Computed values

Crystal & Space group & Theory & Result \\
\hline
RbBCl$_3$ & Pnnm & r2SCAN+rVV10 & a-axis hole effective mass 1.8 m_0; hole mass parallel to the c-axis 8.7 m_0 \\
Mg$_4$GeSe$_6$ & Cc & r2SCAN+rVV10 & effective mass of holes at 4° to the a-axis 0.45 m_0; b-axis hole effective mass 1.1 m_0; effective hole mass along a direction tilted 4° from the normal to the a–b plane 5.3 m_0 \\
NaTl$_2$MnBr$_6$ & P-1 & r2SCAN+U+rVV10 & hole mass along an axis tilted 6° from [1−1−1] 1.5 m_0; effective mass of holes at 15° to the a-axis 2.9 m_0; hole mass along an axis tilted 16° from [01−1] 3.6 m_0 \\
HgC$_2$NH$_2$I$_2$ & P-1 & r2SCAN+rVV10 & effective hole mass at 18 degrees from the direction perpendicular to the a–c plane 1.2 m_0; hole mass along an axis tilted 25° from [1−10] 1.9 m_0; effective hole mass along a direction tilted 13° from the c axis 8.2 m_0 \\
KCoVCl$_6$ & C2 & r2SCAN+U+rVV10 & hole mass along an axis tilted 14° from [10−1] 5.0 m_0; hole mass along an axis tilted 10° from [101] 7.6 m_0; b-axis hole effective mass 8.3 m_0 \\
Cs$_2$LiTiSb$_2$ & Ibam & r2SCAN+rVV10 & b-axis hole effective mass 9.0 m_0; hole mass parallel to the c-axis 10 m_0; a-axis hole effective mass 46 m_0 \\
TlLaSe$_2$ & R-3m & r2SCAN+rVV10 & basal-plane hole effective mass 0.48 m_0; hole mass parallel to the c-axis 0.26 m_0 \\
Ba$_6$Ni$_7$F$_{26}$ & Immm & r2SCAN+U & b-axis hole effective mass 3.6 m_0; a-axis hole effective mass 7.3 m_0 \\